First-principles data

DFT-PBEsol run on In3GaAs3Bi (R3m) (remark: without LO-TO splitting) finished: highest zone-center phonon = 239 cm-1
rVV10 run on hexagonal YHBr₂ (No. 194), biaxial ε∥ = -1.2%, (0001) plane (remark: without LO-TO splitting) finished: highest zone-center phonon = 1144 cm-1